{"formula": "Sr2Bi3", "sg": "Immm, #71", "xc": "MS0", "calculated band gap [eV]": 0.00}
{"formula": "Sc3Mo4", "sg": "I4/mmm, #139", "case": "(001) face, thickness t = 12.6 Å", "xc": "r2SCAN meta-GGA", "mean distance to the nearest neighbour [Å]": 2.749, "distance between the film's outermost nuclei [Å]": 9.957, "shortest distance between two atoms [Å]": 2.651}
{"formula": "LiH2N", "case": "substitutional Ni on the Li site (Ni_Li) in a sheet, 12.5% Ni-doped", "xc": "r2SCAN meta-GGA", "remark": "doubtful: the cells may differ in a second way, such as a distortion that only some of them made, so their differences needn't come from the stated change", "calculated widest gap near the Fermi level [eV]": 1.647, "calculated gap between filled and empty levels [eV]": 1.647}
{"formula": "Nb4Sn3", "sg": "I4/mmm", "case": "neutral Nb vacancy (10-fold site), 35-atom cell", "xc": "HSE06 hybrid DFT", "density of states within about 0.4 eV of the Fermi level [states/eV per atom]": 0.432}
{"formula": "Hf4ZnInN2", "sg": "P-6m2, #187", "case": "neutral Hf vacancy (V_Hf) (site 2 of 2), 32-atom cell, μi = μi(pure element)", "xc": "MACE-MPA-0 (machine-learned potential)", "formation energy [eV]": 2.63}
{"formula": "Cu2O3", "sg": "Fdd2", "case": "(010) surface, 8.9 Å film", "xc": "LDA+U", "electron affinity [eV]": 7.02}
{"formula": "VIr3", "sg": "P63/mmc, #194", "xc": "HSE06 hybrid DFT", "formation energy [eV/atom]": -0.61}
{"formula": "Ta2AlO6", "sg": "P42/mnm, #136", "case": "(001) face, thickness t = 17.9 Å", "xc": "vdW-DF2", "electron affinity [eV]": 4.55}
{"formula": "cadmium cyanamide (CdCN2)", "sg": "R-3m, #166", "case": "substitutional Al on the C site (Al_C), 1 out of 16", "xc": "HSE06 hybrid DFT", "calculated widest gap near the Fermi level [eV]": 3.024, "calculated gap between filled and empty levels [eV]": 0.000}
{"formula": "boron monoselenide (BSe)", "sg": "P-3m1, #164", "case": "2D slab, 1L nanosheet", "xc": "HSE06+D3", "calculated band gap [eV]": 3.88}
{"formula": "Ca3SbBr3", "sg": "Pm-3m, #221", "case": "substitutional Sn on the Sb site (Sn_Sb), 1 out of 4", "xc": "PBEsol+SOC", "remark": "doubtful: the moment doesn't fit the electron count, so bands are partly filled on this k-mesh", "net spin moment of the cell [μB]": 0.754, "largest spin moment on one atom [μB]": 0.180, "largest orbital moment on one atom, in size [μB]": 0.095}
{"formula": "WMoNi2", "sg": "P4/mmm, #123", "case": "substitutional Zr on the W site (Zr_W), 1 out of 8", "xc": "DFT (PBEsol)", "density of states within about 0.4 eV of the Fermi level [states/eV per atom]": 0.922}
{"formula": "CSiGe2", "sg": "Pmn21", "xc": "GFN1-xTB (tight binding)", "density of states within about 0.4 eV of the Fermi level [states/eV per atom]": 0.076, "energy of mixing from CSi3 and CGe3 in the Pmmn structure [meV/atom]": -14.60}
{"formula": "Hf3NbMo2N6", "sg": "R3, #146", "xc": "optB88-vdW", "density of states within about 0.4 eV of the Fermi level [states/eV per atom]": 0.292}
{"formula": "Y3Sc3In2N8", "sg": "Pm, #6", "case": "neutral In vacancy (V_In) (site 2 of 2), 32 atoms per supercell", "xc": "r²SCAN+D3(BJ)-ATM", "remark": "doubtful: the moment doesn't fit the electron count, so bands are partly filled on this k-mesh", "net spin moment of the cell [μB]": 2.708, "largest spin moment on one atom [μB]": 0.475}
{"formula": "alpha-copper indium diselenide", "case": "substitutional Ta on the In site (Ta_In), 1 out of 8", "xc": "HSE12s", "calculated widest gap near the Fermi level [eV]": 0.536, "calculated gap between filled and empty levels [eV]": 0.299, "net spin moment of the cell [μB]": 2, "largest spin moment on one atom [μB]": 1.234, "experimental value": "undoped CuInSe2 (tetragonal, I-42d): band gap = 1.01 eV (direct)"}